Crystal & Symmetry & Case & Theory & Remark & E_f [eV atom⁻¹] \\
\hline
C4 Ta3 V1 & #12 & - & DFT (PBE) & - & -0.59 \\
Nb2 Zr1 & #139 & - & PET-OMat-S (machine-learned potential) & - & 0.03 \\
Al4 Co1 La1 & #51 & - & DFT (PBEsol) & - & -0.53 \\
Ba3 Fe2 O5 Se1 & #123 & - & DFT (PBEsol) & - & -2.00 \\
MnCoNi2 & Pmmm & - & DFT (LDA) & doubtful: it includes the strain energy of another functional's geometry & 0.05 \\
S2 Sn1 Zn1 & #123 & - & DFT (r2SCAN) & - & -0.41 \\
Sr2HfTiO6 & Amm2 & - & DFT (r2SCAN) & doubtful: it includes the strain energy of another functional's geometry & -3.58 \\
Mo1 W3 & #221 & - & DFT (PBE) & - & 0.47 \\
MgCu & P4mm & - & DFT (r2SCAN) & doubtful: it includes the strain energy of another functional's geometry & -0.05 \\
Nb1 Ni2 Si3 Ti2 & #6 & - & vdW-DF & - & -0.31 \\
Mg1 Ni1 Ti1 & #180 & - & DFT (PBE) & - & -0.17 \\
Fe1 Li1 Nb1 O4 & #74 & in the ferromagnetic phase & DFT (r2SCAN) & doubtful: it includes the strain energy of another functional's geometry & -2.24 \\
Mg1 O6 Pb1 Zr2 & #160 & - & SevenNet-0 (machine-learned potential) & - & -2.59 \\
K2 Se5 & #19 & - & PBEsol+D3(BJ) & doubtful: it includes the strain energy of another functional's geometry & -0.51 \\
CdVO2Se & P4/mmm & - & DFT (PBEsol) & - & -1.35 \\
W2S3Se & P3m1 & - & rev-vdW-DF2 & - & -0.59 \\